Compound, System, Functional, Remark, Result
boron diffusion from below toward the Nb(110) surface, "boron at 1.6 atoms per nm², moving from its lowest energy minimum at depths of 2.15 to 4.3 Å to its lowest at depths up to 2.15 Å", BEEF-vdW + harmonic transition-state theory on rescaled rev-vdW-DF2 geometries and vibrations, not checked against measurements, "log₁₀ k (T = 200 °C, k in s⁻¹) 1.1; log₁₀ k (T = 300 °C, k in s⁻¹) 3.2; log₁₀ k (T = 400 °C, k in s⁻¹) 4.7"
hydrogen ingress at the θ-CuAl2(001) surface with Al termination, "H at 1.4 at./nm², from its strongest binding site up to 2.15 Å under the surface to its strongest 2.15 to 5 Å under it, uncorrected for tunneling", RPBE + harmonic transition-state theory on rescaled rev-vdW-DF2 geometries and vibrations, not checked against measurements, "log₁₀ k (T = 200 °C, k in s⁻¹) 10.7; log₁₀ k (T = 300 °C, k in s⁻¹) 11.2; log₁₀ k (T = 400 °C, k in s⁻¹) 11.5"
amorphous phase of Al3O3N, "reaction Al-N + H2 → Al-H + H-N of one molecule with one Al-N bond, at a representative 1.89 Å Al–N bond, with the attacked Al coordinated by 1 O and 3 N, and the leaving N by 4 Al at 82°, 88° and 114° to that bond", transition-state theory on r²SCAN+rVV10, "not checked against measurements; a learned potential made the glass; other bonds change too; may be several orders of magnitude too high; the search is unsure in glasses with a metal; rough, as the saddle's unstable mode wasn't resolved; the attacked bond doesn't fully break; no tunnelling or back reaction", "common logarithm of the rate constant in s⁻¹ at T = 25 °C, given a molecule neighboring the bond 1.0; base-10 logarithm of the per-bond reaction rate in s⁻¹ under equilibrium with the gas phase (p = 1 bar, T = 25 °C) -43.8"
amorphous phase of As2Se3, "reaction Se-Se + H2 → Se-H + H-Se of one molecule with one Se-Se bond, one bond, 2.37 Å, low-TS site, attacked Se: 1 Se, 1 As, leaving Se: 1 Se, 1 As, at 86° to the bond", transition-state theory on r²SCAN+rVV10, not checked against measurements; a learned potential made the glass; other bonds change too; may be several orders of magnitude too high; no tunnelling or back reaction, "common logarithm of the rate constant in s⁻¹ at T = 25 °C, given a molecule neighboring the bond -9.9; base-10 logarithm of the per-bond reaction rate in s⁻¹ under equilibrium with the gas phase (p = 1 bar, T = 25 °C) -16.4"